Simulation summary

crystal & space group & case & method & WF [eV] \\
\hline
Ir$_{6}$Zn$_{5}$Ge (0 1 0) surface & Cmmm, orthorhombic & 12.7 Å film & HSE06 & 4.89 \\
Ti$_{4}$SiBi$_{2}$ & - & slab model of the (101) surface, about 9 Å thick (on the ordered crystal's own axes) & HSEsol & 3.81 \\
Ag4SnSb & P4/mmm & (110) surface, 10.5 Å film & HSE06 & 4.39 \\
GdAu2In & Fm-3m & (110) surface, 4.9 Å film & HSE06 & 3.76 \\